DFT results

With r2SCAN+rVV10, we obtain for an N atom (in C9H17HfN2; bonded to 2 C and Hf; one of 2 alike) of the adsorbed product of the step Si-H* + HfCp(NMe2)3 → Si-Hf(C5H5)(NMe2)2* + HNMe2 on H/Si(100)-(2×1) (1 ML, one H per dimer atom) (at a coverage of 0.85/nm²) (remark: the product may have lower forms) a smallest bonded N–C distance of 1.44 Å, a longest N-C bond distance of 1.45 Å, an internuclear distance of the nitrogen-hafnium bond of 2.02 Å and a z − z(top heavy atom of the adsorbate-free surface) of 3.1 Å.
Calculations on an N atom (in C6H18N3Sn; bonded to 2 C and Sn, and to Si of the surface; one of 2 alike) of reacted Sn(NMe2)4 (split into C6H18N3Sn (on Co and Si) and C2H6N (on Si)) on bare CoSi2(111), ending in a Si-Co-Si trilayer (coverage 0.91 per nm²) with r2SCAN+rVV10 (remark: other products may be lower) yield a smallest bonded N–C distance of 1.47 Å, a longest N-C bond distance of 1.48 Å, an internuclear distance of the nitrogen-tin bond of 2.31 Å, an adsorbate–surface N–Si bond length of 1.92 Å and a z − z(top heavy atom of the adsorbate-free surface) of 2.1 Å.
Calculations on an N atom (in C10H25HfN2O; bonded to 2 C and Hf; one of 2 alike) of the adsorbed product of the step O-Hf(NEtMe)3* + tBuOH → O-Hf(NEtMe)2(OtBu)* + HNEtMe (earlier: Hf(NEtMe)4 binds at O-H and loses NEtMe as HNEtMe) on α-cristobalite SiO2(101) surface with 4.9 single silanol groups per nm² (at a coverage of 0.61/nm²) with r2SCAN+rVV10 (remark: the product may have lower forms) yield a smallest bonded N–C distance of 1.44 Å, a longest N-C bond distance of 1.46 Å, an internuclear distance of the nitrogen-hafnium bond of 2.02 Å and a z − z(top heavy atom of the adsorbate-free surface) of 2.7 Å.
With r2SCAN+rVV10, we obtain for an N atom (bonded to 2 C and Hf) of intact adsorbed HfCp(NMe2)3 on clean monoclinic HfO2(-111) surface (at a coverage of 0.76/nm²) a smallest bonded N–C distance of 1.44 Å, a longest N-C bond distance of 1.46 Å, an internuclear distance of the nitrogen-hafnium bond of 2.11 Å and a z − z(top heavy atom of the adsorbate-free surface) of 2.5 Å.
Calculations on an N atom (in C6H18HfN3; bonded to 2 C and Hf) of the adsorbed product of the step Hf(NMe2)4 → Hf(NMe2)3* + NMe2* on clean (10-10) surface of AlN (at a coverage of 1.08/nm²) with r2SCAN+rVV10 (remark: the product may have lower forms) yield a smallest bonded N–C distance of 1.44 Å, a longest N-C bond distance of 1.45 Å, an internuclear distance of the nitrogen-hafnium bond of 2.06 Å and a z − z(top heavy atom of the adsorbate-free surface) of 3.8 Å.
Calculations on an N atom (in C9H24HfN3; bonded to 2 C and Hf) of the adsorbed product of the step O-H* + Hf(NEtMe)4 → O-Hf(NEtMe)3* + HNEtMe on hydroxylated monoclinic ZrO2(-111) surface (4.5 bridging OH/nm²) (at a coverage of 0.75/nm²) with r2SCAN+rVV10 (remark: the product may have lower forms) yield a smallest bonded N–C distance of 1.45 Å, a longest N-C bond distance of 1.46 Å, an internuclear distance of the nitrogen-hafnium bond of 2.07 Å and a z − z(top heavy atom of the adsorbate-free surface) of 3.2 Å.
With r2SCAN+rVV10, we obtain for an N atom (bonded to 2 C and Hf, and to 2 Mo of the surface) of intact adsorbed Hf(NMe2)4 on Mo(110) slab with a p(2×1) array of O adatoms in threefold-coordinated hollows (½ monolayer) (at a coverage of 0.89/nm²) (remark: partly dissociated, with a bond stretched by over 18%; at best metastable, as a reacted form is lower) a smallest bonded N–C distance of 1.48 Å, a longest N-C bond distance of 1.49 Å, an internuclear distance of the nitrogen-hafnium bond of 2.45 Å, a shortest N–Mo bond length to the surface of 2.38 Å, a distance from N to the farthest surface Mo atom bonded to it of 2.47 Å and a z − z(top heavy atom of the adsorbate-free surface) of 1.0 Å.
With r2SCAN+rVV10, we obtain for an N atom (bonded to 2 C and Zr) of intact adsorbed Zr(NMe2)4 on bare (111)-oriented rhodium surface (at a coverage of 1.01/nm²) a smallest bonded N–C distance of 1.44 Å, a longest N-C bond distance of 1.45 Å, an internuclear distance of the nitrogen-zirconium bond of 2.11 Å and a z − z(top heavy atom of the adsorbate-free surface) of 4.6 Å.
With r2SCAN+rVV10, we obtain for an N atom (bonded to 2 C, and to Al and Ru of the surface) of intact adsorbed pyridine on clean (110) surface of RuAl (at a coverage of 1.00/nm²) a smallest bonded N–C distance of 1.40 Å, a longest N-C bond distance of 1.44 Å, an adsorbate–surface N–Al bond length of 2.10 Å, an adsorbate–surface N–Ru bond length of 2.19 Å and a z − z(top heavy atom of the adsorbate-free surface) of 1.6 Å.
With r2SCAN+rVV10, we obtain for an N atom (bonded to 2 C and Hf, and to In of the surface) of intact adsorbed Hf(NMe2)4 on clean surface of InGaZnO4 in the amorphous phase (at a coverage of 0.86/nm²) (remark: one small patch, and a learned potential made the glass; partly dissociated, with a bond stretched by over 18%) a smallest bonded N–C distance of 1.47 Å, a longest N-C bond distance of 1.48 Å, an internuclear distance of the nitrogen-hafnium bond of 2.41 Å, an adsorbate–surface N–In bond length of 2.20 Å and a z − z(top heavy atom of the adsorbate-free surface) of 0.7 Å.
With r2SCAN+rVV10, we obtain for an N atom (bonded to 2 C and Si, and to Ru of the surface; one of 2 alike) of intact adsorbed SiMe2(NMe2)2 on bare (0001)-oriented ruthenium surface (at a coverage of 0.99/nm²) a smallest bonded N–C distance of 1.48 Å, a longest N-C bond distance of 1.49 Å, an internuclear distance of the nitrogen-silicon bond of 1.80 Å, an adsorbate–surface N–Ru bond length of 2.31 Å and a z − z(top heavy atom of the adsorbate-free surface) of 2.4 Å.
With r2SCAN+rVV10, we obtain for an N atom (in C6H18HfN3; bonded to 2 C and Hf) of the adsorbed product of the step Hf(NMe2)4 → Hf(NMe2)3* + NMe2* on clean (100) surface of TiN (at a coverage of 0.86/nm²) (remark: the program warned about the relaxation's electronic state; the product may have lower forms) a smallest bonded N–C distance of 1.44 Å, a longest N-C bond distance of 1.46 Å, an internuclear distance of the nitrogen-hafnium bond of 2.03 Å and a z − z(top heavy atom of the adsorbate-free surface) of 3.5 Å.